Simulation summary

[DFT-r2SCAN] Ba2AuP [R-3m], neutral H interstitial, 28-atom cell: theoretical widest gap near the Fermi level = 0.876 eV, theoretical gap between filled and empty levels = 0.000 eV
[r2SCAN+SOC] (100)-oriented CaAuAl surface [P4/nmm], 6.4 Å thick layer: surface energy = 1.0 J/m²
[r2SCAN+D3(BJ)] Nb7S12 [C2/m], free-standing 2D crystal, 1-layer: density of states within about 0.2 eV of the Fermi level = 0.528 states/eV per atom
[MACE-MPA-0 (machine-learned potential)] CeNiZn [P-62m]: volume = 19 Å³ per atom